First-principles data

HSEsol predicts that a neutral Nb-on-Ti antisite defect (site 1 of 3) in orthorhombic NbTi3O8 (niobium titanium oxide) [Pmm2] (supercell size: 24 atoms) has a DOS within ~0.4 eV of E_F of 0.333 states/eV per atom.
DFT-HSE06 gives monoclinic monocalcium aluminate [P2_1/m] a shortest nearest-neighbor distance of 1.874 Å.
r2SCAN+D3(BJ) gives a free-standing 2D crystal of rhombohedral TaSSe [R3m] (thickness of 4 layers) a DOS within ~0.2 eV of E_F of 0.759 states/eV per atom.
DFT-HSE06 gives monoclinic AlAuAg7GeSb [Cm] a mean atomic volume of 18 Å³/atom.
DFT-HSE06 gives orthorhombic Sc-Zr compound Sc3Zr [Pmmn] a mean atomic volume of 25 Å³/atom.
N12 gives a neutral W vacancy (site 2 of 2) in monoclinic TaW2MoSe8 (tantalum tungsten molybdenum selenide) [Cm] (24 atoms per supercell, pure elements as reference) (remark: doubtful: it includes the strain energy of another functional's geometry) an energy of formation of 3.9 eV.
DFT-PBEsol gives a (11-20) slab of trigonal Zn2HgSe2Te [P3m1] (6.3 Å thin film) an E_surf of 0.3 J/m².
DFT-HSE06 gives the (110) surface of La2AgCu [Pmc21] (11.0 Å film) (remark: doubtful: it includes the strain energy of another functional's geometry) an E_surf of 1.0 J/m².
HISS gives a neutral Zr-on-Mg antisite defect in cubic Mg-Zr-Pd-Zn compound MgZrPdZn [F-43m] (supercell size: 32 atoms) (remark: doubtful: the average over energy may be far from the value at the Fermi level itself, and can even change the other way) a DOS within ~0.4 eV of E_F of 0.358 states/eV per atom.
r2SCAN-L predicts that a Sn atom occupying an Al lattice site (next to 6 Al, 3 Mo and 3 Nb) in trigonal NbMo3Al2C2 (niobium molybdenum aluminum carbide) [P3m1] (1/8 substitution) (remark: doubtful: it includes the strain energy of another functional's geometry) has a ΔE_sub of 1.0 eV.
r2SCAN+SOC gives a (100) slab of orthorhombic Pd5In2Ge (palladium indium germanide) [Pbam] (8.4 Å thin film) (remark: doubtful: it includes the strain energy of another functional's geometry) an E_surf of 1.0 J/m².
r2SCAN+D3(BJ) predicts that hexagonal ordered W0.5Mo0.5SSe [P-6m2] has a lattice parameter a of 3.234 Å and a c of 12.68 Å.